Computed values

zinc blende GaN
functional: DFT-HSE06
theoretical band gap: 2.79 eV
experimental value: band gap 3.3 eV (cubic)